First-principles data

compound & space group & case & theory & substitutional energy [eV] \\
\hline
hexagonal tungsten carbide & P-6m2 & Pb_{W}, sublattice concentration 1/18 & MACE-MPA-0 (machine-learned potential) & 6.66 \\